Simulation summary

monoclinic ZrO2 in P21/c, Sr on Zr's site, net spin 2 μB at charge +2 and 1 μB at charge +1, in a metastable form at charge +1; HISS (remark: the same atoms are lower as another defect; the host itself traps this carrier about as well; this method missed its lab check); transition level above valence band (+2/+1): 0.91 eV; transition level below conduction band (+2/+1): 5.23 eV
4H-SiC(000-1) terminated by one H per top-layer C atom, after adsorption of 12.2 O nm⁻², removal of one surface atom as SiO(g), 0.98 nm² surface cell; RPBE//r²SCAN+rVV10 (remark: not checked against measurements; a rebuilt layer, which a real surface needn't reach; an upper bound; on the hexagonally stacked one of this polytype's two terraces); removal energy (at the easiest site found, with any ligands taken from the surface): 9.74 eV
initially bare TiN(100), then modified (added Cl: 1.4 per nm²), recoil ejection of TiCl from the surface, kick along the outward normal to the group TiCl as a whole, which has 5 Ti-N bonds to the surface and whose Ti lies 2.35 Å below the highest atom, 0.71 nm² cell at 0 K, one trajectory after a recoil of 8.739 eV; r²SCAN molecular dynamics; kinetic energy of the TiCl along the normal (at 153.86 fs): 0.53 eV; kinetic energy of the TiCl along the normal (at 201.58 fs): 0.35 eV
RhAl in Pm-3m, S trapped at a vacancy of Rh; PBEsol on rescaled r²SCAN geometries (remark: not checked against measurements; the small cell strains the interstitial, raising its energy); log10 of the vacancies per host atom needed to trap half of the S (100 °C): -51.0; log10 of the vacancies per host atom needed to trap half of the S (400 °C): -28.7; log10 of the vacancies per host atom needed to trap half of the S (800 °C): -18.4
the aqueous cleavage of the Ga-O bond of Ga(OH)2(H2O)-OSi(OH)3 (a cluster model of a silicate of Ga) by HF, 3 further explicit waters, etchant at 1 mol/L, a path on which the metal first binds the new group; ωB97M-V/SMD//B3LYP-D4 (remark: this method missed its lab check; the change with temperature is unreliable; the metal has fewer neighbors than in many solids, so may react far more easily than its film; the metal may hold too few waters; ωB97M-V's barriers on metals are below measured ones; forms with a further bridge, which can be much lower, were left out); Gibbs energy barrier at 80 °C (largest rise from the reactants or any minimum reached first): 30.3 kJ/mol; log10 of the Eyring rate per bond in s⁻¹ (80 °C, 1 mol/L of etchant): 8.4
Zr_Si near the o-Hf0.5Zr0.5O2(100)/a-SiO2 interface, 1.1 Å from interface 1 in a-SiO2, coordinated by 4 O; TASK (remark: one site in one model; the same calculation in HSE06 missed its lab check); effective correlation energy U (charge 0): 4.97 eV
α-Al2O3(1-102) fluorinated to 8.2 terminal F and 8.2 bridging F per nm², etch step *AlF + *O + HF(g) + H2O(g) → *AlF-F + *O-H + H2O(g), where F is shared with Al (HF splitting its H-F bond over AlF and O, with H2O as the proton's relay), at a site with one Al that starts bonded to O at 1.83, O at 1.85, O at 1.88, O at 1.94, O at 2.00 and F at 1.93 Å, 1.22 nm² cell; HSE06-D3(BJ)//r²SCAN+rVV10 (remark: the surface is metastable, as it has a lower form); calculated gap of the thin slab with its surface states (before the step): 7.52 eV; highest occupied level of the slab (before the step, relative to vacuum): -12.47 eV; lowest unoccupied level of the slab (before the step, relative to vacuum): -4.95 eV
F/Al(110) at a coverage of 1.1 atoms/nm², recoil ejection of AlF from the surface, AlF with 7 Al-Al bonds to the surface given a translational kick straight out along the normal, its Al starting 1.68 Å under the highest atom, in a 0.90 nm² cell at 0 K; PBEsol on r²SCAN geometries (remark: the same calculation in r2SCAN missed its lab check on differences between elements' cohesive energies); frozen-atom removal energy (to take neutral AlF far away with every atom frozen): 2.33 eV